[HSE] antifluorite Mg2Si, neutral magnesium on the silicon site, 48-site supercell: computed highest occupied to lowest unoccupied eigenvalue gap = 0.000 eV
[r2SCAN+rVV10] Sn3Ge3Si10 (Cm, #8), neutral tin self-interstitial, 32-site supercell: computed highest occupied to lowest unoccupied eigenvalue gap = 0.000 eV
[HSE] Pb6SnS7 (lead tin sulfide) (R-3, #148), chlorine dopant on a sulfur site (next to 6 Pb), on 1 of 28 sublattice sites: computed highest occupied to lowest unoccupied eigenvalue gap = 0.000 eV
[r2SCAN+SOC] Ga8P5Sb3 (R3, #146), neutral gallium vacancy (next to 2 P and 2 Sb), 32-site supercell: computed highest occupied to lowest unoccupied eigenvalue gap = 0.000 eV
[GGA-PBEsol] ZnBi2F8 (zinc bismuth fluoride) (C2/m, #12), sulfur dopant on a fluorine site (next to 1 Bi and 1 Zn), on 1 of 32 sublattice sites: computed highest occupied to lowest unoccupied eigenvalue gap = 1.024 eV
[HSE06+D3(BJ)] InAl3Te4 (indium aluminum telluride) (P6_3mc, #186), bismuth dopant on a tellurium site (site 1 of 4), on 1 of 24 sublattice sites: computed highest occupied to lowest unoccupied eigenvalue gap = 0.000 eV
[HSE] rock-salt SnTe (Fm-3m, #225), platinum dopant on a tin site, on 1 of 16 sublattice sites: computed highest occupied to lowest unoccupied eigenvalue gap = 0.000 eV
[GGA-PBEsol] CaZnSb2 (calcium zinc antimonide) (C2/m, #12), gallium dopant on a zinc site, on 1 of 8 sublattice sites: computed highest occupied to lowest unoccupied eigenvalue gap = 0.000 eV
[HSE06+D3(BJ)] BiTe2Br4 (P-1, #2), iodine dopant on a tellurium site (site 2 of 2), on 1 of 8 sublattice sites: computed highest occupied to lowest unoccupied eigenvalue gap = 0.745 eV, net spin magnetic moment per cell = 1 μ_B, highest spin magnetic moment among all atomic sites = 0.294 μ_B
[HSE] Ga5Al3N4P4 (R3m, #160), carbon dopant on a nitrogen site (site 2 of 4), on 1 of 12 sublattice sites: computed highest occupied to lowest unoccupied eigenvalue gap = 0.000 eV
[HSE] In8P3As2Sb3 (Cm, #8), sulfur dopant on a phosphorus site (site 1 of 3), on 1 of 9 sublattice sites: computed highest occupied to lowest unoccupied eigenvalue gap = 0.000 eV
[HSE] Pb3Sn2S2Se3 (R3m), Bi substituting for S (next to 6 Pb), 1 in 8: computed highest occupied to lowest unoccupied eigenvalue gap = 0.000 eV
[HSE] MnPt3O6 (Cmmm), neutral Pt vacancy (6-fold site), 30-atom cell (remark: not the ground state): computed highest occupied to lowest unoccupied eigenvalue gap = 0.000 eV, net spin magnetic moment per cell = 11 μ_B
[r²SCAN] In2GaP3 (indium gallium phosphide) (Pmm2, #25), germanium dopant on a phosphorus site (site 4 of 4), on 1 of 12 sublattice sites: computed highest occupied to lowest unoccupied eigenvalue gap = 0.000 eV
[PBEsol+D3] In4NP3 (R3m, #160), lead dopant on an indium site (site 6 of 8), Pb doping level: 12.5%: computed highest occupied to lowest unoccupied eigenvalue gap = 0.000 eV
[r²SCAN] Ga3AsSb2 (Pmm2), neutral As-on-Sb antisite (site 3 of 3), 24-atom cell: computed highest occupied to lowest unoccupied eigenvalue gap = 0.095 eV
[HSE] YScAlN3 (yttrium scandium aluminum nitride) (P3m1, #156), silicon dopant on an aluminum site (site 1 of 2), on 1 of 8 sublattice sites: computed highest occupied to lowest unoccupied eigenvalue gap = 0.000 eV
[optPBE-vdW] CdGa4Sb4Se (Cm): computed highest occupied to lowest unoccupied eigenvalue gap = 0.029 eV
[HSE] Ba4NiSbO8 (P2/m, #10), strontium dopant on a barium site (site 2 of 2), on 1 of 8 sublattice sites: computed highest occupied to lowest unoccupied eigenvalue gap = 1.613 eV, net spin magnetic moment per cell = 2 μ_B, highest spin magnetic moment among all atomic sites = 1.119 μ_B
[GGA-PBEsol] HfPtSi (hafnium platinum silicide) (Pnma, #62), tin dopant on a platinum site, on 1 of 8 sublattice sites: computed highest occupied to lowest unoccupied eigenvalue gap = 0.000 eV
[MS1] CaAgBi intermetallic (Cmc2_1, #36), platinum dopant on a silver site, on 1 of 8 sublattice sites: computed highest occupied to lowest unoccupied eigenvalue gap = 0.000 eV
[r²SCAN] Ge4STe3 (Cm), neutral O interstitial, 32-atom cell: computed highest occupied to lowest unoccupied eigenvalue gap = 0.136 eV
[DD-r2SCANH] ZrTiGe2O8 (Cm, #8), neutral germanium vacancy (6-fold site), 36-site supercell: computed highest occupied to lowest unoccupied eigenvalue gap = 1.639 eV, net spin magnetic moment per cell = 4 μ_B, highest spin magnetic moment among all atomic sites = 0.931 μ_B
[LDA] Pb7S2Se2Te3 (P-1, #2): computed highest occupied to lowest unoccupied eigenvalue gap = 0.127 eV
[HSE06+D3(BJ)] Sb4STe5 (Pm, #6), bismuth dopant on a tellurium site (site 5 of 5), Bi doping level: 20%: computed highest occupied to lowest unoccupied eigenvalue gap = 0.000 eV
[HSE] Cs2CuBrCl6 (I4/mmm), Se substituting for Br, 1 in 4 (remark: doubtful): computed highest occupied to lowest unoccupied eigenvalue gap = 0.000 eV
[GGA-PBEsol] Mo3S2Se4, neutral molybdenum vacancy (next to 1 S and 5 Se) in a sheet, 27-site supercell: computed highest occupied to lowest unoccupied eigenvalue gap = 0.175 eV
[LDA] MgPb4S2Se3 (Cm, #8), bismuth dopant on a lead site (site 4 of 4), on 1 of 12 sublattice sites: computed highest occupied to lowest unoccupied eigenvalue gap = 0.000 eV
[HSE] Cu2CdGeTe4 (I-42m), Au substituting for Cu, 1 in 8: computed highest occupied to lowest unoccupied eigenvalue gap = 0.576 eV
[r2SCAN+D4] As (P-3m1, #164), neutral lattice vacancy, 36-site supercell: computed highest occupied to lowest unoccupied eigenvalue gap = 0.000 eV
[TM] Ga2PSb (P3m1, #156), sulfur dopant on an antimony site (site 2 of 2), on 1 of 8 sublattice sites: computed highest occupied to lowest unoccupied eigenvalue gap = 0.000 eV
[HSE] Si7GeSn6 (Imm2, #44), bismuth dopant on a tin site (site 6 of 6), on 1 of 12 sublattice sites: computed highest occupied to lowest unoccupied eigenvalue gap = 0.000 eV